Relaxed structures from a DFT study of P on In's site near the interface of Al2O3 on In-terminated InP(001)

They can include metastable forms and reference structures, such as a clean host or a free molecule. Learned potentials proposed many of the starting structures, and made any amorphous part.

A periodic cell (Al116H4In111O196P97, charge -2), relaxed in HSE06:
524
Lattice="11.8136 11.8136 0 -11.8136 11.8136 0 0.3338 0.4991 31.6408" pbc="T T T"
O -4.262 10.626 0.031
O 7.568 10.617 0.01
In -11.428 11.965 0.018
In -5.416 17.472 0.03
In -5.431 5.599 0.057
In 0.403 11.923 0.058
In -0.188 6.209 0.201
In -2.868 14.867 0.192
In 2.684 15.061 0.243
In -0.276 18.043 0.184
In -2.811 3.08 0.286
In 2.703 3.269 0.255
In -5.84 11.889 0.371
In 5.997 11.885 0.377
In -2.982 9.131 0.637
In 8.83 9.162 0.708
In -8.946 9.122 0.903
In 2.906 9.137 0.965
P 4.485 4.696 1.571
P 4.471 16.469 1.581
P -4.513 7.412 1.72
P -1.302 10.689 1.744
P -4.435 13.545 1.694
P 7.397 13.541 1.715
P -1.539 16.435 1.718
P 1.48 1.662 1.806
P -1.485 4.646 1.767
P 7.296 7.433 1.751
P 10.53 10.715 1.763
P 1.479 13.469 1.819
P 1.375 19.223 1.821
P 1.409 7.417 1.856
P -7.32 10.624 1.994
P 4.522 10.658 2.036
In 0.009 3.154 3.23
In 3.081 6.067 3.24
In -0.02 9.098 3.242
In -2.877 12.054 3.17
In 8.95 12.06 3.204
In -5.932 15.042 3.157
In -0.02 14.972 3.198
In 5.885 15.029 3.176
In 3.059 17.877 3.213
In -0.015 20.912 3.246
In -2.977 6.087 3.255
In -5.856 8.963 3.28
In 5.964 8.978 3.319
In -2.985 17.887 3.251
In -8.88 12.104 3.367
In 2.934 12.119 3.393
P -4.435 4.614 4.732
P 1.552 4.604 4.692
P -1.46 7.571 4.703
P -4.344 10.523 4.652
P 7.482 10.532 4.683
P -7.308 13.549 4.732
P -1.473 13.526 4.726
P -4.441 16.421 4.733
P 1.536 16.412 4.666
P -1.463 19.378 4.693
P -1.461 1.721 4.752
P -7.378 7.567 4.753
P 4.443 7.576 4.782
P -10.309 10.52 4.758
P 1.5 10.52 4.76
P 4.51 13.552 4.756
In 0.067 17.918 6.143
In 0.028 0.216 6.202
In -2.932 3.178 6.227
In 3.007 3.167 6.226
In -5.868 6.108 6.221
In 0.071 6.112 6.161
In 5.954 6.104 6.233
In -8.823 9.071 6.232
In -2.9 9.071 6.189
In 2.984 9.079 6.247
In 8.923 9.062 6.199
In -5.828 12.002 6.152
In 0.018 12.034 6.192
In 5.99 12.008 6.176
In -2.935 14.976 6.214
In 2.994 14.99 6.218
P -1.408 16.452 7.643
P 1.528 1.68 7.681
P 4.482 4.631 7.703
P -1.415 4.655 7.664
P -4.377 7.601 7.671
P 1.519 7.579 7.687
P 7.447 7.594 7.68
P -1.43 10.539 7.674
P 10.393 10.535 7.681
P -7.313 10.551 7.661
P 4.504 10.553 7.673
P -4.381 13.47 7.678
P 1.528 13.49 7.669
P 7.436 13.485 7.691
P 4.475 16.45 7.695
P 1.516 19.384 7.668
In 0.058 14.977 9.145
In -2.862 17.93 9.14
In 0.061 3.178 9.158
In -2.872 6.145 9.154
In 3.018 6.121 9.171
In -5.845 9.079 9.159
In 0.05 9.071 9.163
In 5.97 9.071 9.166
In -8.794 12.019 9.154
In -2.886 12.015 9.166
In 3.021 12.026 9.157
In 8.937 12.024 9.164
In -5.84 14.963 9.162
In 5.967 14.978 9.167
In 2.998 17.923 9.158
In 0.053 20.865 9.155
P -1.404 1.696 10.638
P -4.355 4.664 10.615
P 1.524 4.667 10.636
P 4.521 7.569 10.636
P -4.357 10.538 10.637
P 1.536 10.549 10.621
P 7.477 10.534 10.624
P -7.323 13.496 10.632
P -1.387 13.486 10.626
P 4.499 13.502 10.637
P -4.324 16.44 10.602
P 1.529 16.452 10.634
P -1.385 19.375 10.647
P 4.492 19.39 10.613
P 1.523 22.356 10.618
P -1.395 7.592 10.659
In -2.85 3.226 12.106
In 3.018 3.194 12.088
In 2.998 9.039 12.081
In 8.934 9.036 12.109
In -2.867 9.078 12.133
In -5.81 12.046 12.108
In 0.086 12.025 12.145
In 6.033 12.048 12.095
In 11.879 12.021 12.132
In -2.853 14.973 12.1
In 3.005 14.975 12.109
In -5.765 17.92 12.115
In 5.992 17.951 12.118
In 2.982 20.841 12.065
In 0.107 6.152 12.182
In 0.068 17.893 12.168
P 4.577 10.475 13.447
P -7.34 10.513 13.473
P -7.258 16.429 13.534
P 1.512 1.759 13.563
P -1.404 4.681 13.638
P -4.337 7.593 13.602
P 10.374 10.534 13.589
P -1.41 10.559 13.608
P -4.317 13.521 13.575
P 1.576 13.507 13.617
P 7.49 13.578 13.559
P -1.361 16.364 13.647
P 4.51 16.447 13.568
P -4.266 19.35 13.62
P 1.543 19.405 13.629
P 1.583 7.619 13.655
In -8.776 12.039 14.893
In 3.191 11.978 14.91
In 5.968 9.017 15.031
In -5.812 9.154 14.985
In 0.05 3.207 15.146
In 3.236 6.181 15.057
In 0.036 9.086 15.146
In -2.867 12.058 15.107
In 8.932 12.082 15.051
In -5.819 14.972 15.065
In 5.995 15.013 15.081
In -2.837 17.811 15.146
In 3.024 17.872 15.063
In -0.027 20.825 15.094
In -2.804 6.208 15.169
In 0.052 14.869 15.212
P 1.749 4.615 16.443
P 1.594 10.743 16.405
P 7.306 10.723 16.42
P -7.125 13.221 16.417
P 1.402 22.555 16.369
P -4.526 10.727 16.509
P 4.725 13.289 16.454
P 4.61 19.374 16.454
P 4.524 7.703 16.588
P 10.412 13.479 16.625
P -4.341 16.342 16.647
P 1.599 16.407 16.597
P 7.485 16.443 16.616
P -1.288 7.555 16.709
P -1.352 13.323 16.736
P -1.29 19.218 16.69
In 2.948 20.911 17.431
In 8.849 9.083 17.491
In -8.734 14.653 17.615
In -2.993 9.102 17.663
In 3.034 14.601 17.702
In 6.307 6.494 17.835
In -5.481 6.418 17.993
P 2.377 9.361 17.996
In -2.952 14.728 18.14
In 8.847 14.816 18.147
In 0.311 0.471 18.17
In 0.374 11.988 18.336
In 1.211 6.143 18.4
In 6.118 12.113 18.429
In 0.495 17.919 18.397
O 1.483 19.723 18.35
In -5.77 12.121 18.455
O 7.383 8.079 18.616
O -4.546 8.083 18.69
O 1.486 2.065 18.787
O 1.008 9.666 18.789
O 3.418 10.198 18.812
O 1.505 13.702 18.863
O -7.404 15.106 19.139
O -4.079 13.2 19.164
O 7.768 13.25 19.154
O 4.368 15.142 19.198
H -2.23 4.016 19.326
O -9.196 10.129 19.285
O 8.712 10.226 19.292
H -2.197 15.788 19.283
O -3.397 10.277 19.478
O 3.315 5.947 19.619
O -7.532 12.483 19.738
O 3.35 17.836 19.725
Al 1.286 20.771 19.729
Al 0.534 8.278 19.833
O -6.307 10.198 19.823
O 4.391 12.535 19.754
Al 4.586 4.811 19.94
Al 7.257 9.286 19.914
O 5.869 10.375 19.919
O 0.688 16.364 19.887
O -5.791 17.66 19.884
O 0.686 4.639 19.999
Al -4.809 9.279 19.98
Al 4.538 16.64 20.031
O 6.021 17.637 20.014
O -0.398 21.152 20.01
O -1.07 9.055 20.096
O 11.516 11.798 20.092
O -0.379 11.587 20.246
Al 1.087 2.957 20.252
Al 10.108 10.65 20.318
Al -7.924 10.845 20.305
Al 4.15 10.865 20.264
Al 1.099 14.681 20.261
Al -1.938 10.643 20.439
O -0.117 18.743 20.613
Al -7.479 14.036 20.723
Al 4.347 14.044 20.765
O 2.134 8.336 20.888
O -0.451 2.486 21.005
Al -3.912 13.219 20.976
Al 7.924 13.256 20.958
O -0.444 14.223 20.992
Al 3.037 6.857 21.062
O -0.119 7.115 21.124
O -5.621 13.971 21.13
O 2.218 20.145 21.108
O 2.575 2.936 21.23
O 6.211 14.018 21.159
Al 3.039 18.632 21.2
O 9.483 12.269 21.327
O 2.557 14.748 21.285
O 7.163 8.208 21.379
O -2.363 12.311 21.389
Al 0.414 17.286 21.353
Al 0.413 5.533 21.458
Al 6.173 6.71 21.451
O -4.781 8.265 21.491
O -7.077 15.85 21.543
Al -0.89 20.128 21.481
Al -5.693 6.714 21.583
O 4.711 15.85 21.63
O -2.293 21.34 21.587
O -3.346 14.883 21.685
O 8.486 14.897 21.712
Al -1.132 8.447 21.788
O 3.138 10.648 21.825
Al -0.523 12.571 21.826
Al 11.316 12.63 21.771
O 4.506 6.967 22.04
O -2.489 9.793 21.951
O -8.73 10.675 21.969
Al -1.602 3.282 22.125
O 2.127 5.696 22.131
Al -1.608 15.041 22.095
Al -5.173 15.483 22.098
Al 6.651 15.507 22.14
O 2.048 17.46 22.143
O -4.593 11.93 22.154
O 7.275 12.006 22.175
O 4.481 18.772 22.219
O -7.603 12.98 22.331
O -0.927 16.675 22.346
O -0.975 4.923 22.413
Al 2.063 9.283 22.411
O 4.233 12.942 22.352
O -10.648 12.756 22.539
O -4.924 17.263 22.499
Al 3.04 4.104 22.556
O 1.171 12.69 22.56
Al 3.028 15.922 22.633
O 6.89 17.273 22.589
O -1.993 19.185 22.641
Al 2.07 21.1 22.602
Al 8.433 8.563 22.686
O 0.247 9.235 22.662
O 0.262 20.869 22.679
O -2.208 7.469 22.81
Al -5.929 12.889 22.795
Al 5.908 12.923 22.811
Al -3.611 8.662 22.887
Al 8.889 11.551 23.018
Al 2.789 12.083 22.988
Al -9.041 12.165 22.982
Al -2.957 11.438 23.055
O 10.773 11.498 23.205
O -1.06 11.549 23.346
O -0.892 14.146 23.447
O -0.906 2.339 23.456
O 2.789 8.143 23.635
O -5.383 14.499 23.557
O 6.453 14.527 23.596
Al -1.569 17.794 23.602
O 1.539 3.772 23.727
Al -1.623 6.049 23.659
O 4.113 4.804 23.808
Al 3.739 6.605 23.846
O 1.574 15.552 23.813
O 2.76 19.954 23.799
Al 0.957 2.081 23.94
O 8.498 9.984 23.86
Al 0.984 13.859 23.946
O 4.098 16.673 23.894
Al -0.14 22.051 23.949
Al -0.029 10.348 24.025
Al 3.741 18.468 24.04
O 7.555 7.709 24.053
O -3.522 10.022 24.108
O -4.429 7.714 24.194
O 1.822 10.434 24.151
O -3.085 12.931 24.156
O 8.755 12.951 24.189
Al -4.522 17.801 24.169
O 1.679 22.222 24.184
Al -4.521 5.983 24.262
O -2.891 16.977 24.41
O -2.902 5.187 24.485
O -9.105 13.12 24.514
O 2.731 13.092 24.515
O -0.151 6.416 24.574
O -5.765 12.263 24.575
O 6.078 12.286 24.577
O -0.137 18.152 24.591
Al 1.122 5.142 24.837
Al -4.575 13.562 24.785
Al 7.253 13.584 24.817
O 5.174 6.851 24.867
Al 1.133 16.904 24.926
Al 2.387 9.015 25.121
Al -1.594 13.428 25.059
Al 10.228 13.479 25.099
O 5.056 18.707 25.173
Al 2.27 20.894 25.214
O 2.571 5.977 25.333
Al 8.138 8.968 25.311
O 0.191 1.471 25.416
O -0.841 9.603 25.408
O 0.192 13.255 25.411
Al -6.837 16.592 25.356
O -5.069 16.649 25.39
O -0.879 21.389 25.399
Al -3.826 8.933 25.5
Al 4.948 16.622 25.457
O 6.726 16.66 25.476
O 2.561 17.75 25.48
O 6.317 9.613 25.619
O -2.429 7.605 25.827
O -2.403 19.391 25.776
Al -3.355 4.131 25.945
Al -0.48 7.825 25.875
O -5.6 9.585 25.88
Al -3.36 15.929 25.886
Al -0.505 19.578 25.852
O -1.674 3.332 25.979
Al 5.374 8.182 26.033
Al 5.966 11.294 26.022
Al 3.6 13.344 26.038
Al -8.222 13.372 26.029
O -1.68 15.121 25.974
Al -5.871 11.31 26.054
O 4.49 14.948 26.14
O -7.322 14.962 26.099
O -4.1 14.322 26.248
O 1.247 8.379 26.285
O 3.708 8.837 26.253
O -8.254 9.033 26.34
O 7.735 14.325 26.295
O 1.167 20.145 26.341
O 0.974 4.358 26.433
Al -6.609 8.215 26.402
O -2.152 12.276 26.496
O 9.681 12.277 26.492
O 0.966 16.138 26.529
O 4.481 11.932 26.718
O -7.336 11.996 26.735
O 8.59 9.707 26.925
Al -1.568 10.531 26.89
Al 10.254 10.521 26.89
Al 0.669 1.037 27.017
O 4.473 5.473 27.033
O -3.21 9.702 27.042
Al 0.672 12.852 27.014
Al 2.59 5.175 27.078
Al -0.452 3.635 27.236
O -0.684 6.579 27.193
O 0.2 11.226 27.235
Al 2.589 16.965 27.2
O 4.497 17.227 27.184
O -0.701 18.348 27.192
Al -2.46 18.417 27.235
O 0.207 23.033 27.235
Al -2.448 6.627 27.286
O 6.571 7.55 27.276
O -9.514 13.386 27.286
O 2.309 13.357 27.298
Al -0.499 15.427 27.266
O -5.078 7.493 27.388
O -4.989 12.106 27.41
O 6.829 12.094 27.383
O -3.173 16.84 27.428
O -3.115 5.019 27.49
Al 8.363 13.025 27.573
Al -3.466 13.072 27.586
Al 2.606 8.208 27.669
Al 2.523 20.056 27.683
Al -7.06 15.596 27.848
Al 4.774 15.534 27.904
O 1.979 6.534 28.048
O -0.363 2.048 28.056
O -0.379 13.831 28.071
O 1.986 18.361 28.163
O 4.379 19.67 28.203
O 3.013 3.921 28.341
Al 5.551 6.412 28.276
Al 7.797 8.787 28.3
Al 5.705 18.112 28.293
Al -3.923 8.754 28.416
O -0.905 9.359 28.388
O 3.022 15.684 28.42
O -0.963 21.216 28.401
Al 0.348 6.171 28.526
O 4.221 7.771 28.458
Al 5.292 12.309 28.496
Al -6.519 12.381 28.497
Al 0.313 17.963 28.548
O 4.804 13.981 28.619
O -7.012 14.052 28.611
O 6.26 16.383 28.611
O -5.655 16.503 28.595
O -3.223 14.479 28.739
O -2.901 19.213 28.687
O -0.145 4.488 28.808
O -2.814 7.373 28.799
O 2.009 9.614 28.792
Al 0.398 10.423 28.759
O 8.77 14.426 28.76
O -0.187 16.279 28.843
O 1.946 21.436 28.816
Al 0.339 22.28 28.797
O 6.401 9.75 28.946
Al 2.984 13.823 28.934
Al -8.829 13.875 28.907
Al 7.972 15.987 28.945
Al -3.947 16.052 28.898
O 9.023 12.032 29.022
O -2.778 12.065 29.048
O -5.31 9.676 29.096
O 3.621 12.02 29.295
O -8.188 12.056 29.284
Al -1.343 13.045 29.405
Al 10.372 13.169 29.374
Al -6.568 8.581 29.597
Al 5.234 8.63 29.622
Al -1.575 8.334 29.737
Al -1.69 20.159 29.693
O -0.127 7.138 29.832
O 8.664 9.469 29.828
O -0.252 18.929 29.818
O -3.02 9.502 29.913
Al -8.822 10.593 29.898
Al 3.003 10.566 29.939
Al -4.042 11.018 29.884
Al 7.757 11.013 29.862
O -0.135 11.739 29.876
O 11.62 11.818 29.867
O -5.92 6.97 30.005
O 6.035 7.083 29.973
O -5.493 12.163 29.964
O 6.33 12.17 29.968
O 1.683 2.22 30.127
O 1.665 13.986 30.143
Al 0.489 3.52 30.174
Al 0.474 15.296 30.186
O -7.708 9.399 30.6
O -3.752 16.603 30.624
O -0.988 2.544 30.741
O -3.716 4.746 30.66
O 4.172 9.465 30.691
O -1.002 14.297 30.73
H -7.593 14.845 30.852
H 4.212 14.796 30.869
O 1.237 4.739 31.222
O 1.219 16.525 31.222
O -9.762 10.891 31.344
O 2.06 10.856 31.382
O -1.311 8.292 31.518
O -1.382 20.158 31.471
